Simulation summary

Crystal & Symmetry & Case & Theory & Remark & Result \\
\hline
Sc4Y4As4BiSb3 & #160 & - & DFT (r2SCAN) & - & density 5.810 g/cm³; mean distance to the nearest neighbour 2.860 Å; lattice constant a 8.257 Å; lattice constant c 20.47 Å; mean distance from Sb to its 6 nearest neighbours 3.008 Å; mean distance from Bi to its 6 nearest neighbours 3.029 Å \\
BiInO2 & #166 & (10-10) facet, film thickness 8.7 Å & DFT (r2SCAN) & - & mean distance to the nearest neighbour 2.166 Å; distance between the film's outermost nuclei 8.457 Å; shortest distance between two atoms 2.091 Å \\
Pt4SSe6Te & Cm & - & TM & doubtful & density of states within about 0.4 eV of the Fermi level 0.235 states/eV per atom \\
AlGa4Pd & #140 & neutral Ga-on-Pd antisite defect, relative to the pure elements, supercell of 24 atoms & r2SCAN+rVV10+SOC & doubtful & formation energy 2.7 eV \\